Co₈Ir₁₅Zn₉ (P3m1) by DFT (r2SCAN) -> volumetric mass density 15.34 g/cc, decomposition energy (negative if stable) 48 meV atom⁻¹, E_coh 5.02 eV/atom, DOS(E_F) 0.55 per eV per atom
FeNiSb (P-62m) by DFT-PBEsol -> incompressibility 68 GPa
KGaSiTe₄ (P4/nbm) by r2SCAN+rVV10 -> atomic volume 34.5 Å³/atom
Li₃YGa₂O₆ (P-31m) by r2SCAN+rVV10 -> atomic volume 10.8 Å³/atom